{"formula": "gaseous Ru(tmm)Cl2(CO)2", "case": "tmm: trimethylenemethane", "xc": "r²SCAN-D4//ωB97X-D3(BJ)", "remark": "a species has a lower, rearranged form", "relative energy of the triplet state (singlet taken as zero) [kJ mol⁻¹]": 55.5}
{"formula": "hydroxylated β-Ga₂O₃(010) surface with 5.8 terminal and 5.8 bridging OH groups per nm²", "case": "adsorbed product of the step O-H* + O-ZnEt* → (O)2Zn* + C2H6 (earlier: ZnEt2 binds at O-H and loses Et as C2H6), coverage 0.73 per nm²", "xc": "r²SCAN on r²SCAN+rVV10 geometries", "remark": "the product may have lower forms", "adsorbate-induced VL shift vs. the surface before adsorption [eV]": -0.13}
{"formula": "amorphous InGaZnO4 with 6.9 OH per nm²", "case": "band of the W-O stretch of O bonded to Ga and W (mixed with the Ga-O stretch of O bonded to Ga and W; one mode per cell) at the reacting site before the step O-WF5* + H2O → O-WF4(OH)* + HF (earlier: WF6 binds at O-H and loses F as HF), 1.2 nm² cell", "xc": "PBEsol", "remark": "not checked against measurements; one small patch, and a learned potential made the glass", "infrared intensity I⊥ (per cell, field perpendicular to the surface plane) [km/mol]": 25}
{"formula": "uncovered Pt(111) surface", "case": "reaction H2O → OH* + H* (dissociative adsorption), 1.07 nm² cell", "xc": "transition-state theory on RPBE//r²SCAN+rVV10", "remark": "r2SCAN+rVV10 missed its lab check on barriers; its electronic state is in doubt", "base-10 logarithm of the per-site rate (s⁻¹, per free site) of barrier crossing from the gas at 1 Torr and 100 °C": -10.5, "base-10 logarithm of the per-site rate (s⁻¹, per free site) of barrier crossing from the gas at 1 Torr and 200 °C": -7.8, "base-10 logarithm of the per-site rate (s⁻¹, per free site) of barrier crossing from the gas at 1 Torr and 300 °C": -6.0, "base-10 logarithm of the per-site rate (s⁻¹, per free site) of barrier crossing from the gas at 1 Torr and 400 °C": -4.7}